First-principles data

We ran PET-MAD-S 1.6 (machine-learned potential) on BiCdBaF (P4/nmm) (-1% uniaxial strain along [001]) (remark: without LO-TO splitting) and found that its ω$_{max}$(Γ) is 213 cm⁻¹. We ran r2SCAN on LaTeCl (P4/nmm) (-1.2% uniaxial strain along [110]) (remark: without LO-TO splitting) and found that its ω$_{max}$(Γ) is 246 cm⁻¹. When Sn$_2$ZrBa$_3$O$_9$ (P4/mmm) (at 2 GPa) is calculated with PBEsol, the volume is 14.2 Å³/atom. When yttrium oxyselenide (P$\bar{3}$m1) (+2% uniaxial strain along [0001]) is calculated with LAK, the directionally averaged hole effective mass (harmonic mean) is 0.693 m_0, the E$_{strain}$ is 3.406 meV per atom and the σ (uniaxial, tension positive) is 3.156 GPa.